Simulation summary

formula & space group & system & functional & remark & defect formation energy [eV] \\
\hline
Sc8RuCu2 & P-1 & neutral Sc interstitial, 33-atom cell, from the pure elements & LDA & doubtful: it includes the strain energy of another functional's geometry & 1.7 \\
LuBa₂SbO₆ & Fm3̄m, cubic & neutral point defect Va_Sb, 40-atom cell, chemical potentials of the pure elements & GGA-PBEsol & doubtful & 13.0 \\
Ni₄ZrHf & F4̄3m, cubic & neutral point defect Va_Hf, 24-atom cell, chemical potentials of the pure elements & PET-OMat-S (machine-learned potential) & - & 0.7 \\
Mg3HfZr12 & P4/mmm & neutral Zr vacancy (site 2 of 5), 32-atom cell, from the pure elements & r²SCAN & - & 2.5 \\
ZnCdMg₂S₄ & P3m1, trigonal & neutral point defect Mgᵢ, 48-atom cell, chemical potentials of the pure elements & AM05 & doubtful: it includes the strain energy of another functional's geometry & 1.3 \\
In₅AsSb₄ & Cm, monoclinic & neutral point defect Va_Sb (site 2 of 2), 30-atom cell, chemical potentials of the pure elements & LDA & doubtful: it includes the strain energy of another functional's geometry & 2.7 \\
Sn₂W₂S₇Se & Cm, monoclinic & neutral point defect Sn_W, 36-atom cell, chemical potentials of the pure elements & GGA-PBEsol & doubtful: a reported test of magnetic order or of stability may not show what is said of it & 0.2 \\
Mo₂WZrS₈ & P6̄m2, hexagonal & neutral point defect Va_S (site 2 of 4), 36-atom cell, chemical potentials of the pure elements & HSE06 & doubtful: it includes the strain energy of another functional's geometry & 3.7 \\
Ga₂Ta₅Si & Fmmm, orthorhombic & neutral point defect Va_Si, 32-atom cell, chemical potentials of the pure elements & BLYP & doubtful: it includes the strain energy of another functional's geometry & 3.7 \\
Na₂CS₃ & C2/c, monoclinic & neutral point defect Va_C, 36-atom cell, chemical potentials of the pure elements & r2SCAN+D4 & - & -0.1 \\
Cu₂BaSi & R3̄m, rhombohedral & neutral point defect Va_Si, 32-atom cell, chemical potentials of the pure elements & GAM & doubtful: it includes the strain energy of another functional's geometry & 2.2 \\
ZrSHBr & - & neutral S-on-Br antisite in a sheet, 48-atom cell, from the pure elements & r²SCAN & - & 1.3 \\
ZrBa₆S₈ & Fm3̄m, cubic & neutral point defect Va_S (6-fold site), 30-atom cell, chemical potentials of the pure elements & r2SCAN+D3(BJ)-ATM & - & 5.5 \\
TeS & P212121 & neutral S-on-Te antisite (site 1 of 2), 32-atom cell, S-rich & PET-OMat-S+D3(BJ) (machine-learned potential) & - & 0.0 \\
W3MoSe4Te4 & P-6m2 & neutral Se-on-Mo antisite, 48-atom cell, from the pure elements & mBEEF & doubtful: it includes the strain energy of another functional's geometry & 4.7 \\
NiFe₅B₆ & Amm2, orthorhombic & neutral point defect Va_Fe (site 1 of 3), 36-atom cell, chemical potentials of the pure elements & HSE06 & doubtful: it includes the strain energy of another functional's geometry & 1.3 \\
Al₂AgTi & P4mm, tetragonal & neutral point defect Va_Ag, 32-atom cell, chemical potentials of the pure elements & SG4 & doubtful: it includes the strain energy of another functional's geometry & 1.2 \\
GaTa₅Si₂ & I4/mcm, tetragonal & neutral point defect Va_Ta (4-fold site), 32-atom cell, chemical potentials of the pure elements & PET-OMat-S (machine-learned potential) & - & 3.0 \\
Pd₆TaHf & P6₃/mmc, hexagonal & neutral point defect Va_Hf, 48-atom cell, chemical potentials of the pure elements & r²SCAN & - & 2.3 \\
Pd5HgSe & P4/mmm & neutral Pd interstitial, 28-atom cell, from the pure elements & r2SCAN-L & doubtful: it includes the strain energy of another functional's geometry & 1.5 \\
Pb₃Mg₂S₄Se & C2/m, monoclinic & neutral point defect Va_Mg, 30-atom cell, chemical potentials of the pure elements & MACE-MPA-0+D3(BJ) (machine-learned potential) & - & 3.7 \\
PtSn₂TiSe₈ & P1, triclinic & neutral point defect Va_Se (site 3 of 8), 24-atom cell, chemical potentials of the pure elements & HSE06 & doubtful: it includes the strain energy of another functional's geometry & 0.9 \\
Ag₉Mg₂Sr & R3̄m, rhombohedral & neutral point defect Va_Sr, 48-atom cell, chemical potentials of the pure elements & GGA-PBEsol & - & 2.8 \\
Ga₂AuSe₄ & P4̄2m, tetragonal & neutral point defect Va_Au, 28-atom cell, chemical potentials of the pure elements & HSE06 & doubtful: it includes the strain energy of another functional's geometry & -1.2 \\
Zr2Ti3NbN6 & P3m1 & neutral Nb-on-Zr antisite (site 2 of 2), 48-atom cell, from the pure elements & r²SCAN & - & 1.3 \\
cubic perovskite FeCsF₃ & - & neutral point defect Hᵢ, 35-atom cell, chemical potentials of the pure elements & GGA-PBEsol & - & 3.1 \\
TaNb14Mo & P4/mmm & neutral Nb vacancy (site 3 of 5), 32-atom cell, from the pure elements & SevenNet-0 (machine-learned potential) & - & 2.8 \\
PrLi₃Sb₂ & P3̄m1, trigonal & neutral point defect Va_Li (12-fold site), 36-atom cell, chemical potentials of the pure elements & HSE06 & doubtful: it includes the strain energy of another functional's geometry & 1.6 \\
Al₅In₂P₂As₅ & Cm, monoclinic & neutral point defect P_As (site 3 of 5), 42-atom cell, chemical potentials of the pure elements & SCAN+rVV10 & doubtful: it includes the strain energy of another functional's geometry & -0.2 \\
LiSr4B3N6 & Im-3m & neutral Sr vacancy, 28-atom cell, from the pure elements & optB88-vdW & doubtful: it includes the strain energy of another functional's geometry & 6.5 \\
Zn₂HgCd₃Se₆ & Cm, monoclinic & neutral point defect Va_Se (next to 2 Cd, 1 Hg and 1 Zn), 36-atom cell, chemical potentials of the pure elements & HSE06 & - & 2.1 \\
SnIn₆Au₂ & P3̄m1, trigonal & neutral point defect Va_Au, 36-atom cell, chemical potentials of the pure elements & r2SCAN+D3(BJ) & doubtful: it includes the strain energy of another functional's geometry & 1.4 \\